Simulation summary

With DFT (LDA), we obtain for YNiAl2 (space group P4/mmm, #123) (remark: doubtful: the cell and its end members may not have kept one structure) an YAl–NiAl mixing energy (Pm-3m endmembers as reference) of 249.2 meV per atom.
With hybrid DFT (HSE06), we obtain for YNi3Al4 (space group Im-3m, #229) (remark: doubtful: it includes the strain energy of another functional's geometry) an YAl–NiAl mixing energy (Pm-3m endmembers as reference) of 605.5 meV per atom.